formula, symmetry, system, method, remark, surface energy [J/m2]
LaIr2SnSb, P4/nmm, "(100) surface, 8.8 Å film", r2SCAN+SOC, -, 1.05
LaRu2Ge2, I4/mmm, "(100) surface, 6.4 Å film", PET-OMat-S (machine-learned potential), -, 1.67
Ba3 Mg2, "P4/mmm, no. 123", "(110) surface plane, 6.0 Å slab", MACE-MPA-0 (machine-learned potential), -, 0.30
S2 Se1 Zn3, "P31m, no. 157", "(10-10) surface plane, 11.5 Å slab", r2SCAN+SOC, doubtful: it includes the strain energy of another functional's geometry, 0.42
Al1 Ga4 La1, "Cmcm, no. 63", "(110) surface plane, 4.3 Å slab", r2SCAN+SOC, doubtful: it includes the strain energy of another functional's geometry, 0.77
In1 Zr3, "P63/mmc, no. 194", "(0001) surface plane, 10.3 Å slab", r2SCAN, -, 1.65
Sr2SiO4, P21/m, "(100) surface, 10.4 Å film", r2SCAN, -, 0.74
Cr1 Nb1 Ru1 Ta1, "P4mm, no. 99", "(110) surface plane, 6.6 Å slab", MACE-MPA-0 (machine-learned potential), -, 2.19
Mg1 Pb2 S1 Se2, "Imm2, no. 44", "(010) surface plane, 5.9 Å slab", LDA, doubtful: it includes the strain energy of another functional's geometry, 0.31
Pt7 Sn3, "C2/m, no. 12", "(100) surface plane, 7.6 Å slab", N12, doubtful: it includes the strain energy of another functional's geometry, 1.08
KZrF5, Immm, "(001) surface, 13.7 Å film", LDA, doubtful: it includes the strain energy of another functional's geometry, 0.24
SmRuGe, P4/nmm, "(100) surface, 8.5 Å film", PBEsol, -, 1.39
Hf1 N1 Zr2, "Immm, no. 71", "(010) surface plane, 4.4 Å slab", PET-OMAD-S (machine-learned potential), -, 1.55
As1 Pt3 Y1, "I4mm, no. 107", "(100) surface plane, 6.0 Å slab", PBEsol, -, 1.66
Cu3 Ni2 Pt1, "P3m1, no. 156", "(11-20) surface plane, 5.2 Å slab", r2SCAN, doubtful, 1.97
Cd2 S1 Se2 Zn1, "Cmc21, no. 36", "(110) surface plane, 6.2 Å slab", HISS, doubtful: it includes the strain energy of another functional's geometry, 0.64
La1 Sr2 Te3, "P-3m1, no. 164", "(10-10) surface plane, 11.9 Å slab", r2SCAN+SOC, doubtful: it includes the strain energy of another functional's geometry, 0.76
In1 Sc1 Se3 Zn1, "P21/m, no. 11", "(010) surface plane, 5.8 Å slab", HSE06, doubtful: it includes the strain energy of another functional's geometry, 0.46
Ta4Pt5Zn, P4/mmm, "(101) surface, 11.1 Å film", r2SCAN, -, 2.61
Heusler YCu2In, "Fm-3m, no. 225", "(110) surface plane, 9.2 Å slab", HISS, doubtful: it includes the strain energy of another functional's geometry, 1.40
O1 S2 Sb2, "Cmc21, no. 36", "(110) surface plane, 3.7 Å slab", PBEsol, -, 0.29
HfZrN2O, I4mm, "(100) surface, 4.0 Å film", TM, doubtful: it includes the strain energy of another functional's geometry, 1.13
Sc2Se3, Fddd, "(010) surface, 5.4 Å film", PET-OMAD-S (machine-learned potential), -, 0.46
Fe2 Ni6 Pd1, "C2/m, no. 12", "(001) surface plane, 7.1 Å slab", r2SCAN, doubtful: it includes the strain energy of another functional's geometry, 2.73